Simulation summary

Calculations on Pt substituting for Pd in Fe2RhPd in P4/mmm (1 in 8) with HSEsol yield an electronic density of states near the Fermi level (within about 0.4 eV) of 0.355 states/eV per atom, a total magnetic moment per cell of 0.000 μ_B and a largest atomic spin magnetic moment of 3.637 μ_B.
With MS-B86bl, we obtain for a neutral missing Ni atom (v_{Ni}) in NiMoSrP2 in I-4m2 (25-site supercell) an electronic density of states near the Fermi level (within about 0.4 eV) of 0.481 states/eV per atom.
Calculations on a neutral missing Hf atom (v_{Hf}) (next to 3 C and 1 N) in Hf2CN in R3m (28-site supercell) with optB86b-vdW yield an electronic density of states near the Fermi level (within about 0.4 eV) of 0.243 states/eV per atom.
With N12, we obtain for Zn incorporated on the Al sublattice (Zn_{Al}) in Al3CuZr3Si2 in P31m (1 out of 9) an electronic density of states near the Fermi level (within about 0.4 eV) of 0.452 states/eV per atom.
Calculations on W substituting for V in Y2VIr3 in R-3m (1 in 4) with HSE06 yield an electronic density of states near the Fermi level (within about 0.4 eV) of 0.435 states/eV per atom.
Calculations on a neutral Zr interstitial (Zr_{i}) in Zr4CO in Pnc2 (24-site supercell) with PBEsol yield an electronic density of states near the Fermi level (within about 0.4 eV) of 0.637 states/eV per atom.
With TASK, we obtain for Au incorporated on the Ni sublattice (Au_{Ni}) in Ni3Sc3Mg2 in P6_3/mcm (1 out of 12) an electronic density of states near the Fermi level (within about 0.4 eV) of 0.702 states/eV per atom.
With r2SCAN+D3(BJ)-ATM, we obtain for Au incorporated on the Cu sublattice (Au_{Cu}) (site 1 of 4) in Cu4Pt5 in P1 (1 out of 16) an electronic density of states near the Fermi level (within about 0.4 eV) of 0.774 states/eV per atom.
Calculations on a neutral Sb-on-Rh antisite defect (Sb_{Rh}) (5-fold site) in PdRh3Ba2Sb4 in P-4m2 (30-site supercell) with r2SCAN yield an electronic density of states near the Fermi level (within about 0.4 eV) of 0.542 states/eV per atom.
Calculations on a neutral missing Ca atom (v_{Ca}) in PtPdCaGe2 in I-4m2 (25-site supercell) with HSE06 yield an electronic density of states near the Fermi level (within about 0.4 eV) of 0.403 states/eV per atom.
Calculations on Mn substituting for Pt in B20 PtAl in P213 (3.12% Mn) with HSE06 yield an electronic density of states near the Fermi level (within about 0.4 eV) of 0.120 states/eV per atom, a spin polarization near E_F of -4.45 % and a largest atomic spin magnetic moment of 4.300 μ_B.
With optB88-vdW, we obtain for a neutral Ir vacancy in MgScIrPt in P4mm (32-atom cell) an electronic density of states near the Fermi level (within about 0.4 eV) of 0.310 states/eV per atom.
With r2SCAN+SOC, we obtain for Sn substituting for Mg in Mg2YPt9 in P4/mmm (1 in 4) an electronic density of states near the Fermi level (within about 0.4 eV) of 0.680 states/eV per atom.
Calculations on Ga incorporated on the Ge sublattice (Ga_{Ge}) (site 2 of 4) in SnGe5 in C222_1 (1 out of 20) with BEEF-vdW yield an electronic density of states near the Fermi level (within about 0.4 eV) of 0.158 states/eV per atom.
With BEEF-vdW, we obtain for LiAu3La4 in Pmm2 an electronic density of states near the Fermi level (within about 0.4 eV) of 1.134 states/eV per atom.
With r2SCAN+SOC, we obtain for Se substituting for P in Sr3MgP in Pm-3m (1 in 8) an electronic density of states near the Fermi level (within about 0.4 eV) of 0.808 states/eV per atom.
With r2SCAN+rVV10, we obtain for Cu incorporated on the Ir sublattice (Cu_{Ir}) in D019 Ir3Mo (1 out of 18) an electronic density of states near the Fermi level (within about 0.4 eV) of 0.620 states/eV per atom.
Calculations on ordered SrMg0.5Zn0.5 in Fm-3m with r2SCAN+D3(BJ) yield an electronic density of states near the Fermi level (within about 0.4 eV) of 0.761 states/eV per atom.
With HSE06, we obtain for Al3AgTi2 in P3m1 an electronic density of states near the Fermi level (within about 0.4 eV) of 0.454 states/eV per atom.
Calculations on Ga incorporated on the Pd sublattice (Ga_{Pd}) in cubic PdSe2 (1 out of 8) with PBEsol yield an electronic density of states near the Fermi level (within about 0.4 eV) of 0.577 states/eV per atom.
With PBEsol, we obtain for In incorporated on the Si sublattice (In_{Si}) in Sc3SiC in Pm-3m (1 out of 7) an electronic density of states near the Fermi level (within about 0.4 eV) of 0.408 states/eV per atom.
Calculations on As incorporated on the Ge sublattice (As_{Ge}) in ordered Pt2Ge0.5Si0.5 in P4/mmm (1 out of 4) with PBEsol yield an electronic density of states near the Fermi level (within about 0.4 eV) of 0.270 states/eV per atom.
With r2SCAN+rVV10+SOC, we obtain for a neutral missing Ir atom (v_{Ir}) in Zn2IrMgO6 in R3 (40-site supercell) an electronic density of states near the Fermi level (within about 0.4 eV) of 0.488 states/eV per atom.
Calculations on Al3Pt2Ni2Si5 in Fmm2 with PBEsol (remark: doubtful) yield an electronic density of states near the Fermi level (within about 0.4 eV) of 0.254 states/eV per atom.
With HSE06, we obtain for MnSc3N in R-3c an electronic density of states near the Fermi level (within about 0.4 eV) of 0.431 states/eV per atom, a spin polarization near E_F of -42.47 % and a largest atomic spin magnetic moment of 4.351 μ_B.
With PBEsol, we obtain for a neutral missing Pt atom (v_{Pt}) (next to 3 Ga, 4 Pt and 4 Y) in Ga2PdPt3Y2 in P3m1 (32-site supercell) an electronic density of states near the Fermi level (within about 0.4 eV) of 0.504 states/eV per atom.
Calculations on SnIn2MnO6 in R-3 with HSE06 (remark: not the ground state) yield an electronic density of states near the Fermi level (within about 0.4 eV) of 0.002 states/eV per atom and a largest atomic spin magnetic moment of 4.460 μ_B.
Calculations on a neutral missing Zn atom (v_{Zn}) in Zn2Ir2B in P4/mbm (40-site supercell) with optB88-vdW yield an electronic density of states near the Fermi level (within about 0.4 eV) of 0.324 states/eV per atom.
With r2SCAN+D3(BJ), we obtain for a bismuth substitutional on aluminum (site 4 of 7) in Al$_4$Mo in Cm, monoclinic (1 in 24) an electronic density of states near the Fermi level (within about 0.4 eV) of 0.184 states/eV per atom.
With PBEsol, we obtain for ordered CdS0.2Te0.4Se0.4 in C2/m an electronic density of states near the Fermi level (within about 0.4 eV) of 0.308 states/eV per atom.
Calculations on a neutral missing Ru atom (v_{Ru}) in NiRu2Mo3 in P-6m2 (54-site supercell) with LDA yield an electronic density of states near the Fermi level (within about 0.4 eV) of 0.935 states/eV per atom.
Calculations on Pt incorporated on the Au sublattice (Pt_{Au}) in CuAu2Pd5 in I4/mmm (doped with 25% platinum) with OFR2 (remark: doubtful: the k-mesh, or the interpolation on it, may be too coarse) yield an electronic density of states near the Fermi level (within about 0.4 eV) of 1.105 states/eV per atom.